First-principles data

We ran DFT-LDA on a SnSe$_{2}$-supported SnSSe layer (Se-Sn-S bottom to top) under the AbC AcB → AbC BaC sliding transition (sites lettered from the bottom, anions in capitals, strained to a common lattice) (remark: not checked against measurements) and found that its peak interlayer shear stress out of AbC AcB stacking is 615 MPa.

We ran optB86b-vdW on a parallel BN bilayer along the Ab Bc → Ab Ca sliding path (at +2% biaxial strain, sites lettered from the bottom, anions in capitals) (remark: not checked against measurements) and found that its τ$_{max}$ for interlayer sliding is 287 MPa.